Computed values

Ca3Pd2Au in P4/mmm; HSE; near-Fermi-level density of states (DOS, window half-width ≈ 0.2 eV): 0.357 states/eV per atom
AlMo in Pmma, orthorhombic, with the lattice vectors of MoPt; vdW-DF3-opt1; near-Fermi-level density of states (DOS, window half-width ≈ 0.2 eV): 0.575 states/eV per atom; average Fermi velocity: 5.375 10⁵ m/s